First-principles data

Crystal & Space group & Functional & Remark & Result \\
\hline
Rb2TbTmTe4 & P2/m, monoclinic & r2SCAN+rVV10 & - & shortest Tm–Te distance 3.06 angstrom; shortest Tb–Te distance 3.10 angstrom; shortest Rb–Te distance 3.59 angstrom \\
LaTiOsO6 & P312, trigonal & r2SCAN & - & electron effective mass for density of states calculations 14 m_e; Nc at 300 K 1.4e+21 cm⁻³; separation between the lowest conduction band and the next one of the same spin 0.09 eV; mh* 15 m_e; density of states effective mass of holes 14 m_e; hole effective density of states (Nv) at 300 K 1.4e+21 cm⁻³ \\
K2MoF6 & P-3m1 & r2SCAN+U & - & volume 15.1 A^3/atom \\
LaRhPdP2 & P4/nmm, tetragonal & r2SCAN & - & enthalpy of formation -1.21 eV/atom \\
ErHCl & R-3m & r2SCAN+rVV10 & - & real dielectric function ε1(633 nm) 7.7; imaginary relative permittivity (2nk) at 633 nm 4.7 \\
copper zinc tin sulfide (Cu2ZnSnS4) & P-42c, tetragonal & r2SCAN & - & EFG Vzz (Zn) -0.16 ×10²¹ V/m²; EFG asymmetry (Zn) 0.00; absolute value of eQV_zz/h at the zinc nucleus 0.472 MHz; highest Zn NQR frequency 0.142 MHz; EFG Vzz (Sn) 1.56 ×10²¹ V/m²; EFG asymmetry (Sn) 0.14 \\
MgCo3Al2 & P4/mmm, tetragonal & r2SCAN & metallic, and in good metals electrons carry most of the heat & electronic thermal conductivity LσT at 300 K (Wiedemann–Franz) 200 W/m·K; B/G ratio 1.10; longitudinal elastic wave velocity (vl) 6.70 km s⁻¹; transverse wave speed cT 4.29 km s⁻¹; average sound velocity 4.71 km s⁻¹; characteristic Debye temperature Θ 613 K; minimum lattice thermal conductivity 1.6 W/m·K \\
Y2MgZrO6 & P21/c & r2SCAN & - & modulus of rigidity 79.4 GPa; modulus of elasticity 204 GPa; Poisson's ratio 0.28; ρ 5.30 g/cm³; K 151 GPa; universal elastic anisotropy index 0.48 \\
ThV2O7·2H2O & P-1, triclinic & r2SCAN & - & energy separation between the two highest valence bands 0.02 eV \\
Y3Pd3Zn8 & Immm, orthorhombic & r2SCAN & - & ρ × λ (worst axis) 26.3 ×10⁻¹⁶ Ω m² \\
CrNi2Rh5 & I4/mmm, tetragonal & r2SCAN & - & real dielectric function ε1(633 nm) -24; imaginary relative permittivity (2nk) at 633 nm 36 \\
Y3Pt8Cu & R3m, rhombohedral & r2SCAN & - & ε2^inter(0.5 eV) 76; ε2^inter(0.75 eV) 53; ε2^inter(1 eV) 39; ε2^inter(1.25 eV) 27; ε2^inter(1.5 eV) 20; ε2^inter(2 eV) 25 \\